DFT results

A (10-10)-oriented surface of IrGa2 (P-62m) (6.1 Å film) was studied in SevenNet-l3i5 (machine-learned potential), where its surface energy equals 1.02 J/m². Within MACE-MPA-0 (machine-learned potential), the (101) surface of Ti4Ru5Sn (P4/mmm) (9.0 Å film) is found to have a surface energy of 2.53 J/m². A (010)-oriented surface of Ba2SbSnP (P2_1/m) (4.6 Å film) was studied in HSE06, where its surface energy equals 0.45 J/m². A (100)-oriented surface of BaLaNO (Pca2_1) (3.7 Å film) was studied in HSE06, where its surface energy equals 0.58 J/m². Within PBEsol+D3(BJ), the (100) surface of BaZnIn3 (I4mm) (7.1 Å film) (remark: doubtful: it includes the strain energy of another functional's geometry) is found to have a surface energy of 1.05 J/m². Within r²SCAN, the (101) surface of SrNi4Sn2 (I4/mcm) (10.9 Å film) is found to have a surface energy of 1.21 J/m². A (101)-oriented surface of PdZnIn4 (P4/mmm) (11.1 Å film) was studied in PBEsol, where its surface energy equals 0.74 J/m². Within LDA, the (10-10) surface of Hf3Ir2CuAl3 (P-62m) (18.6 Å film) (remark: doubtful: it includes the strain energy of another functional's geometry) is found to have a surface energy of 2.64 J/m².